DFT results

- low-density a-InGaZnO4 model with ρ = 5.24 g·cm⁻³, O atom (bonded to 2 In and 1 Ga; 3.87 Å from the defect) at interstitial H (charge -1; as H on metal; nearest metals In at 1.7 Å, Ga at 3.1 Å, Ga at 3.5 Å, Zn at 3.7 Å and Ga at 3.7 Å): DFT (r2SCAN) (remark: such values missed their lab check; a learned potential made the glass; usually not the lowest form at this charge) ¹⁷O quadrupolar coupling constant C_Q 3.95 MHz, EFG tensor asymmetry 0.69